{"compound": "V3W", "space_group": "Fm-3m, No. 225", "method": "HSE06 hybrid DFT", "theoretical band gap [eV]": 0.00}